First-principles data

Calculations on the reaction HexSH → C6H13S* + H* (by S-H scission; HexSH = hexanethiol) on amorphous Al2O3 with 7.2 OH per nm² (1.11 nm² cell) with r2SCAN+rVV10 (remark: one patch of a glass that a learned potential made; the slab has a lower form) yield a dTS(H–O) of the bond formed in the reaction of 1.19 Å, a dTS(S–Al) of the bond formed in the reaction of 2.39 Å, a dTS(S–H) of the bond cleaved in the reaction of 1.70 Å and a lower limit on the imaginary-mode wavenumber at the TS of 637 cm^-1.